First-principles data

gaseous Zr(OiPr)4, name: tetraisopropoxozirconium; binary-encounter-Bethe (BEB) theory on Hartree-Fock orbitals with an ωB97M-V threshold (remark: not checked against measurements; Hartree-Fock's electronic state may differ from DFT's); maximum total ionisation cross section by electron impact 41.5 Å²; electron impact energy at maximum σ_ion 81 eV
transition state of the gas-phase oxygen transfer RhCl(PF3) + N2O → RhOCl(PF3) + N2, reaction path with spin multiplicity 3; ωB97X-D3(BJ); bond-breaking N···O distance 1.26 Å; order of the breaking nitrogen-oxygen bond from Mayer analysis 1.13; length of the developing rhodium–oxygen bond 2.10 Å; Mayer bond index for the forming Rh-O bond 0.42
atomic Cl adsorbed on AlN(0001), with NH2 on three in four of the top Al atoms and NH3 on the rest, coverage 1.00 per nm²; RPBE-D3//r²SCAN+rVV10 (remark: not checked against measurements; the slab has an unscreened polarization field); adsorption energy (negative if bound) -1.37 eV; adsorption energy relative to ½ Cl₂ -0.07 eV
bare bixbyite-type In₂O₃(111), ligand transfer O* + BBr3 → O-BBr2* + Br*, which hands Br to a top In atom (originally bonded to 5 O), 1.78 nm² surface cell; r²SCAN+rVV10 (remark: the ligand ends on another atom); ZPE correction to the reaction energy (separated reactants → product) 0.04 eV
single gas-phase pair of neutral Li and I atoms, lowest potential curve found, separated-atom asymptote set to zero; scalar-relativistic Hartree-Fock (remark: not checked against measurements); two-body interaction energy at 0.1 Å separation 10571.0 eV; two-body interaction energy at 0.125 Å separation 7313.9 eV; two-body interaction energy at 0.15 Å separation 5351.7 eV; two-body interaction energy at 0.2 Å separation 3184.8 eV; two-body interaction energy at 0.25 Å separation 2027.1 eV; two-body interaction energy at 0.3 Å separation 1346.5 eV
Ca-Sn co-doped wurtzite AlN with 8.33% Ca and 8.33% Sn on the cation sites, fully relaxed, single Al₄₀Ca₄Sn₄N₄₈ SQS; DFT-PBEsol; low-frequency dielectric constant for E ⊥ c, clamped cell 9.16; static dielectric constant along c at fixed strain 11.09
3R-molybdenum disulfide, Siᵢ defect, Δμi = 0 for all elements, relative to the elemental phases; r²SCAN+rVV10 with HSE06 band edges (remark: a lower state may be missing; not checked against measurements); defect formation enthalpy with the Fermi energy at midgap 3.01 eV; most stable charge state with the Fermi level at midgap 2 e
gas-phase DEA channel CH₂=CHCN + e⁻ → CHCHCN⁻ + H, parent molecule: acrylonitrile; CCSD(T)//ωB97X-D3(BJ) (remark: not checked against measurements); thermochemical threshold at 0 K 2.94 eV
gaseous Y(SMe)3⁺, doublet, cation of: tris(methanethiolato)yttrium; ωB97X-D3(BJ); minimum center–ligand bond length r(Y–S) 2.454 Å; longest Y(center)–S(ligand) distance 2.568 Å; θ_min(S–Y–S) 68 °; largest ∠S–Y–S 131 °
MgRuSn4 (I4/mcm), r2SCAN structure; r²SCAN with spin–orbit coupling; ρ₀λ product along a (constant mean free path approximation) 78.0 ×10⁻¹⁶ Ω m²; product of bulk resistivity and electron mean free path for current along c, with constant mean free path 24.8 ×10⁻¹⁶ Ω m²; ρ0λ from the directionally averaged conductivity in the constant-mean-free-path approximation 45.4 ×10⁻¹⁶ Ω m²
amorphous InGaZnO4 (cooled at 270 K/ps), O atom (bonded to 2 In and 2 Ga at 1.87 to 2.28 Å), defect-free, quenched sample 7; LAK on r²SCAN geometries (remark: such values missed their lab check; a learned potential made the glass); C_Q(¹⁷O) 2.99 MHz
clean NiAl(110), surface Ni atom (bonded to 6 Al and 4 Ni, and to Ga of the adsorbate; 0.2 Å below the adsorbate-free surface's top heavy atom; one of 2 alike) beside reacted GaMe3 (split into C2H6Ga (on Ni) and CH3 (on Al and Ni)), coverage 1.08 × 10¹⁴ cm⁻²; r²SCAN+rVV10 (remark: other products may be lower); smallest bond length d(Ni–Al) 2.39 Å; d_max(Ni–Al) 2.50 Å; smallest bond length d(Ni–Ni) 2.74 Å; d_max(Ni–Ni) 2.93 Å; Ni–Ga bond length to the adsorbate 2.54 Å